First-principles data

HSE06@PBE run on wurtzite LiCl, external pressure of 2 GPa finished: calculated bandgap energy = 7.42 eV; vs measured: LiCl (phase not stated) at ambient pressure: band gap = 9.4 eV (minimum gap)